DFT results

Calculations on N on the O site (site 1 of 4) in ordered Mg0.25Zn0.75O in Pmc21, #26 (N doping level: 12.5%) with DFT (PBEsol) (remark: doubtful: the moment doesn't fit the electron count, so bands are partly filled on this k-mesh) yield a net spin magnetization integrated over the cell of 0.750 Bohr magnetons and a largest on-site spin moment of 0.384 Bohr magnetons.
With N12, we obtain for Si on the N site in CuNO3 in R-3c, #167 (1-in-8 replacement) a net spin magnetization integrated over the cell of 0.999 Bohr magnetons and a largest on-site spin moment of 0.135 Bohr magnetons.
Calculations on Ge on the P site in monazite-type BiPO4 in P21/c, #14 (1-in-4 replacement) with PBEsol+D3(BJ) (remark: doubtful: the moment doesn't fit the electron count, so bands are partly filled on this k-mesh) yield a net spin magnetization integrated over the cell of 0.851 Bohr magnetons and a largest on-site spin moment of 0.132 Bohr magnetons.
Calculations on a neutral Mg vacancy in Mg2HfO4 in Fd-3m (28-atom cell) with LAK yield a net spin magnetization integrated over the cell of 2 Bohr magnetons and a largest on-site spin moment of 0.371 Bohr magnetons.
With PBEsol+U, we obtain for Cu on the Si site in Zn2SiO4-V in Imma, #74 (1-in-4 replacement) a net spin magnetization integrated over the cell of 3.001 Bohr magnetons and a largest on-site spin moment of 0.860 Bohr magnetons.
Calculations on Mn substituting for Co in CoNiCuSi in F-43m (1 in 8) with DFT (PBEsol) (remark: doubtful) yield a net spin magnetization integrated over the cell of 0.000 Bohr magnetons and a largest on-site spin moment of 0.000 Bohr magnetons.
With hybrid DFT (HSE06), we obtain for Cl on the Se site in UOSe in P4/nmm, #129 (Cl doping level: 12.5%) a net spin magnetization integrated over the cell of 16.95 Bohr magnetons and a largest on-site spin moment of 2.149 Bohr magnetons.
With DFT (PBEsol), we obtain for a neutral Ag vacancy in CoAg3C6N6 in P-31m (32-atom cell) a net spin magnetization integrated over the cell of 0.997 Bohr magnetons and a largest on-site spin moment of 0.220 Bohr magnetons.
Calculations on Sb substituting for Se (next to 1 Si and 1 Sn) in SnGe2SiSe8 in P2 (1 in 16) with DFT-LDA yield a net spin magnetization integrated over the cell of 0.994 Bohr magnetons and a largest on-site spin moment of 0.262 Bohr magnetons.
Calculations on a neutral La vacancy (site 2 of 3) in LuY2La3O9 in P3m1, #156 (supercell size: 30 atoms) with r²SCAN+D3(BJ) yield a net spin magnetization integrated over the cell of 3 Bohr magnetons and a largest on-site spin moment of 0.343 Bohr magnetons.
With PBEsol+SOC, we obtain for Sc on the Cu site in chalcopyrite-type CuPN2 (1-in-8 replacement) (remark: doubtful: the moment doesn't fit the electron count, so bands are partly filled on this k-mesh) a net spin magnetization integrated over the cell of 0.933 Bohr magnetons, a largest on-site spin moment of 0.367 Bohr magnetons and a magnitude of the largest atomic orbital magnetic moment of 0.003 Bohr magnetons.
With rVV10, we obtain for Co on the S site (site 1 of 3) in ZrS3 in P21/m, #11 (1-in-24 replacement) a net spin magnetization integrated over the cell of 1 Bohr magnetons and a largest on-site spin moment of 1.048 Bohr magnetons.
With DFT (r2SCAN), we obtain for Co on the Sn site (6-fold site) in Sn3O4 in P21/c, #14 (1-in-12 replacement) (remark: doubtful: the moment doesn't fit the electron count, so bands are partly filled on this k-mesh) a net spin magnetization integrated over the cell of 4.035 Bohr magnetons and a largest on-site spin moment of 3.046 Bohr magnetons.
With mBEEF, we obtain for Br on the O site (site 1 of 2) in Rh2O3(II)-type Al2O3 (1-in-24 replacement) a net spin magnetization integrated over the cell of 0.999 Bohr magnetons and a largest on-site spin moment of 0.098 Bohr magnetons.
With r²SCAN+rVV10, we obtain for Nb on the Si site (site 1 of 2) in two-layer pseudowollastonite (CaSiO3) (1-in-6 replacement) a net spin magnetization integrated over the cell of 1 Bohr magnetons.
Calculations on Co on the Os site in alpha-OsP4 (1-in-6 replacement) with DFT (PBEsol) (remark: doubtful) yield a net spin magnetization integrated over the cell of 0.417 Bohr magnetons and a largest on-site spin moment of 0.201 Bohr magnetons.
Calculations on a neutral Mg vacancy (site 3 of 3) in Mg3InAlO6 in R3m (33-atom cell) with DFT (r2SCAN) yield a net spin magnetization integrated over the cell of 2 Bohr magnetons and a largest on-site spin moment of 0.466 Bohr magnetons.
Calculations on Sb on the Se site (site 1 of 2) in Cu3PS2Se2 in Pmn21, #31 (1-in-8 replacement) with DFT (r2SCAN) (remark: doubtful: the moment doesn't fit the electron count, so bands are partly filled on this k-mesh) yield a net spin magnetization integrated over the cell of 0.852 Bohr magnetons and a largest on-site spin moment of 0.160 Bohr magnetons.
With DFT (r2SCAN), we obtain for a neutral Rb vacancy (next to 4 As, 2 Cs, 4 Cu and 5 Rb) in ordered Cs0.5Rb1.5CuAs in Pm, #6 (supercell size: 32 atoms) a net spin magnetization integrated over the cell of 1 Bohr magnetons and a largest on-site spin moment of 0.053 Bohr magnetons.
Calculations on O substituting for N (site 3 of 6) in ScAl2B3N6 in Cm (16.7% O) with DFT (r2SCAN) yield a net spin magnetization integrated over the cell of 1 Bohr magnetons and a largest on-site spin moment of 0.389 Bohr magnetons.
With DFT (r2SCAN), we obtain for Ag on the Ti site in hexagonal TiZnO3 (1-in-8 replacement) a net spin magnetization integrated over the cell of 1 Bohr magnetons and a largest on-site spin moment of 0.373 Bohr magnetons.
With DFT (r2SCAN), we obtain for As on the Fe site (next to 4 Fe and 4 Ga) in D03 GaFe3 in Fm-3m, #225 (1-in-24 replacement) (remark: doubtful) a net spin magnetization integrated over the cell of 58.82 Bohr magnetons.
With DFT (r2SCAN), we obtain for a neutral P vacancy (site 5 of 7) in InGaAl5P7 in R3m (42-atom cell) a net spin magnetization integrated over the cell of 1 Bohr magnetons and a largest on-site spin moment of 0.091 Bohr magnetons.
Calculations on a neutral Mg vacancy (site 3 of 3) in Mg3Hg2ZnTe6 in P3m1 (36-atom cell) with DFT (PBEsol) (remark: doubtful) yield a net spin magnetization integrated over the cell of 0.378 Bohr magnetons and a largest on-site spin moment of 0.067 Bohr magnetons.